- monoclinic NbOCl₂Br in No. 12: GW (G0W0 from r²SCAN) calculated lowest direct bandgap 4.088 eV
- Li2Ga2S3Se in C2: DFT-LDA volume per atom 19.8 Å³ per atom
- CoCN2 in P63/mmc, -3% biaxial strain in the (0001) plane: DFT-LDA (remark: without LO-TO splitting) maximum zone-center phonon frequency (no LO-TO splitting) 1963 cm-1
- orthorhombic SnSiC in No. 44, on the lattice of GeSiC: HSE06 hybrid DFT electronic DOS in a window of about ±0.2 eV centered on the Fermi energy 0.112 states/eV per atom